Within HSE06 ΔSCF on r²SCAN+rVV10 geometries, a surface Hf atom (bonded to 6 O, and to Cl of the adsorbate; 1.3 Å below the adsorbate-free surface's top heavy atom) beside reacted HCl (split into Cl (on Hf) and H (on O)) on bare ($\bar{1}$11) surface of monoclinic HfO$_{2}$ (coverage 0.76 per nm²) (remark: its lab check passed, but had no case like this; other products may be lower; less sure for a transition metal in a compound) is found to have a Hf 4f7/2 BE shift from the substrate signal of 0.12 eV.